WC-type NbN was studied in vdW-DF-cx, where its density of states within about 0.4 eV of the Fermi energy equals 0.156 states/eV per atom.

Within GGA-PBEsol, Pd7BiTe2 [I4/mmm] is found to have a ΔH_f of -0.24 eV per atom.

Within GGA-PBEsol, the Si_Ge (q = 0) defect (4-fold site) in Sn2Ge3SiN8 [Imm2, no. 44] (28-atom cell, from the pure elements) is found to have a ΔE_f of -1.67 eV.

Ca2AlBiO6(010) [P21/c, no. 14] (11.1 Å film) was studied in r2SCAN+D3(BJ)-ATM, where its γ_surf equals 1.56 J m⁻².

A neutral N vacancy (site 4 of 6) in Sc4InAlN6 [Pmm2] (48-atom cell) was studied in r2SCAN meta-GGA, where its calculated maximum bandgap in the neighbourhood of the Fermi energy equals 0.579 eV and its calculated HOMO-LUMO gap equals 0.000 eV.

A slab cut parallel to the (001) plane of BaMgAg (about 9 Å thick (on the ordered crystal's own axes), with Eu for the outermost Ba) was studied in HSE06 hybrid DFT, where its spin polarization near E_F equals 8.19 % and its largest atomic spin magnetic moment equals 7.015 μ_B.

Within r2SCAN+D3(BJ), Ge substituting for O (4-fold site) in perovskite YTiO3 [Pnma] (1 in 24) is found to have a net μ_spin per cell of 6 μ_B and a largest atomic spin magnetic moment of 0.637 μ_B.

Within DFT-LDA, Ta3WSTe7 [Cm] (remark: doubtful: the cell's symmetry or starting geometry may have kept it from a lower structure) is found to have a density of states within about 0.4 eV of the Fermi energy of 0.619 states/eV per atom.